DFT results

We ran rev-vdW-DF2 on RuCuTi2 (space group P4/mmm) (on the lattice of RuCuAl2) and found that its density of states within about 0.2 eV of the Fermi energy is 0.900 states/eV per atom and its ⟨vF⟩ is 2.727 10⁵ m/s.